Calculated properties

W at the Σ7 (21-30)[0001] symmetric tilt grain boundary in hcp Ru, substituting for Ru, 1.64 solute atoms per nm² / LAK + Landauer transport (remark: the same calculation in r2SCAN missed its lab check on pure metals' clean boundaries; may not be converged) / RA_doped − RA_clean 0.069 fΩ m² / RA 0.648 fΩ m² / average electron reflection coefficient 48.8 % / conductance per area from the Landauer formula 0.7528 ×10¹⁵ S/m²
Ru at the symmetric Σ9 (114)[1-10] tilt GB in Mo (bcc), on Mo sites, solute coverage 2.37 atoms/nm² / PBEsol + Landauer transport (remark: the same calculation in r2SCAN missed its lab check on pure metals' clean boundaries; may not be converged) / RA_doped − RA_clean 0.029 fΩ m² / RA 0.868 fΩ m² / average electron reflection coefficient 52.4 % / conductance per area from the Landauer formula 0.6036 ×10¹⁵ S/m²
S at the Σ5 (210)[001] symmetric tilt grain boundary of Cu (fcc), on Cu sites, solute coverage 7.0 atoms/nm² / PBEsol + Landauer transport (remark: the same calculation in r2SCAN missed its lab check on pure metals' clean boundaries; the solute changed the boundary's structure) / RA_doped − RA_clean 0.633 fΩ m² / RA 0.772 fΩ m² / average electron reflection coefficient 47.3 % / conductance per area from the Landauer formula 0.6118 ×10¹⁵ S/m²